Formula & Symmetry & Case & Functional & Remark & Surface energy γ [J m-2] \\
\hline
Na6Cd2O2(O2)3 & P-6m2 & (0001) surface & r²SCAN+rVV10 & - & 0.86 \\
NbCr2C2 & P-3m1 & (0001) surface & DFT (r2SCAN) & - & 1.65 \\
LaMoN3 & C2/c & (010) surface & DFT (r2SCAN) & - & 0.95 \\
Al₅Os₈Re₂Ta₅ & #123 & (115)-oriented surface & DFT (r2SCAN) & - & 2.98 \\
CdPo & #136 & (100)-oriented surface & DFT (r2SCAN) & - & 0.12 \\
BaMgS₂ & #62 & (203)-oriented surface & r²SCAN+rVV10 & - & 0.71 \\
Th7Hf3O20 & P1 & (211) surface & DFT (r2SCAN) & - & 1.13 \\
CuN₃Zr₂ & #160 & (011̄5)-oriented surface & DFT (r2SCAN) & may be polar & 1.24 \\
NaCaBiO4 & Imma & (110) surface, another cut & DFT (r2SCAN) & may be polar & 0.76 \\
As₂Se₃ & #12 & (101)-oriented surface & r²SCAN+D4 & - & 0.22 \\
BaCaIrO₆Ra & #216 & (111)-oriented surface & DFT (r2SCAN) & - & 1.14 \\
AgAuSe₂ & #131 & (114)-oriented surface & DFT (r2SCAN) & perhaps lowered by a distortion & 0.33 \\
PdS2O7 & Cmcm & (100) surface & r²SCAN+rVV10 & - & 0.15 \\
BLiSi₂ & #137 & (101)-oriented surface & DFT-PBEsol & - & 1.44 \\
D03-ordered AlFe₃ & - & (100)-oriented surface & DFT (r2SCAN) & - & 2.19 \\
Li12La3As7 & P1 & (001) surface & DFT (r2SCAN) & perhaps lowered by a distortion & 0.67 \\
BaS₂Sn₂ & #164 & (101̄2)-oriented surface & r²SCAN+rVV10 & - & 0.53 \\
GeSi₃W₂ & #51 & (010)-oriented surface & DFT (r2SCAN) & - & 2.26 \\
Li15Mn4O(PO4)3P4 & P2 & (001) surface & DFT (r2SCAN) & perhaps lowered by a distortion & 1.30 \\
HgNi₆O₇ & #164 & (011̄6)-oriented surface & r²SCAN+U & - & 1.18 \\
AlH₄Li & #13 & (101̄)-oriented surface & DFT (r2SCAN) & - & 0.38 \\
Cl₆Cs₂Mn & #225 & (110)-oriented surface & r²SCAN+U+rVV10 & - & 0.22 \\
Fe₄LiN₄ & #87 & (110)-oriented surface & DFT (r2SCAN) & - & 1.08 \\
CFe₇Ta & #65 & (010)-oriented surface & DFT (r2SCAN) & - & 2.18 \\
Ca₂CuN₂Ni & #136 & (110)-oriented surface & DFT-PBEsol & - & 1.51 \\
BaBiIn₂Sb & #166 & (011̄5)-oriented surface & r²SCAN+rVV10 & perhaps lowered by a distortion & 0.51 \\
InSn3Sb & C2/m & (201) surface & r²SCAN+rVV10 & - & 0.70 \\
Ti2MoFe6 & P-3m1 & (10-10) surface & DFT (r2SCAN) & - & 2.60 \\
GeO2 & P21/c & (100) surface & DFT (r2SCAN) & - & 1.50 \\
Hf₂HgSiTa₂ & #22 & (101)-oriented surface & DFT (r2SCAN) & - & 2.05 \\
Mn₆MoN₈Re & #216 & (110)-oriented surface & DFT (r2SCAN) & - & 1.46 \\
C₂CuF₁₂Fe₂GeO₄ & #2 & (001)-oriented surface & r²SCAN+rVV10 & - & 0.08 \\